Simulation summary

According to DFT (LDA), Fe2Co3Cu3 (P4mm) (+3.6% biaxial strain in the (001) plane, other dimensions held) has a net magnetization of 1.28 μB per atom.
According to DFT (PBEsol), AlB2-type ErSi2 has a net magnetization of 0.77 μB per atom.
According to r2SCAN+rVV10, MgCoO2 (P3m1) (remark: not the ground state) has a net magnetization of 0.75 μB per atom.
At the LAK level, FeSb (P63/mmc) (spins ferromagnetic) shows a net magnetization of 1.03 μB per atom.
According to PBEsol+U, spinel CdCr2O4 (spins ferromagnetic) has a net magnetization of 0.86 μB per atom.
At the RPBE level, an ultrathin sheet of NdLaBr4 (+1.5% biaxial strain in its plane) shows a net magnetization of 0.72 μB per atom.
According to revTPSS, CoPd (P-6m2) has a net magnetization of 1.09 μB per atom. Experimentally, CoPd (Fm-3m) has a saturation moment per atom of 1.16 μB (extrapolated to 0 K and infinite field, magnetic induction).
At the DFT (PBE) level, an ultrathin sheet of MoZrTaS6 shows a net magnetization of 0.18 μB per atom.
According to DFT (LDA), CoAg (P63/mmc) (on the lattice of CoPd) has a net magnetization of 0.75 μB per atom.
At the PBE+U level, V6ReO12 (R-3) shows a net magnetization of 0.05 μB per atom.
According to DFT (LDA), Mn3CuAs2 (P4mm) (+3.6% uniaxial strain along [110]) has a net magnetization of 1.16 μB per atom.
According to DFT (LDA), Ni3ZnN (Pm-3m) (on the lattice of Mn3ZnN) has a net magnetization of 0.00 μB per atom.
At the DFT (PBE) level, FeCo6Pt (P4/mmm) (-0.75% biaxial strain in the (110) plane) shows a net magnetization of 1.59 μB per atom.
At the DFT (r2SCAN) level, NaCaCo2F7 (Imma) shows a net magnetization of 0.00 μB per atom.
According to DFT (PBEsol), β-NiMn has a net magnetization of 2.16 μB per atom.
At the RPBE level, Mn2P (P-62m) shows a net magnetization of 1.27 μB per atom.